crystal & space group & system & theory & substitution energy [eV] \\
\hline
BaGaGe & P6$_3$/mmc & Ca substituting for Ba (CaBa) (site 2 of 2), 1 out of 12 & DFT-r2SCAN & 0.40 \\
TaRu5Al4 & P4/mmm & Cu substituting for Ru (next to 4 Al, 6 Ru and 4 Ta), 1 in 20 & DFT-PBEsol & 1.07 \\